monoclinic Pb<sub>3</sub>ZrHfTiO<sub>9</sub> in Pm, #6
functional: PBEsol
hole mass (harmonic mean over directions): 0.544 m_e

marcasite-type CrSb<sub>2</sub>, (0 1 0)-oriented surface, 10.3 Å thick layer
functional: SevenNet-0 (machine-learned potential)
remark: not the ground state
surface energy: 0.64 J/m2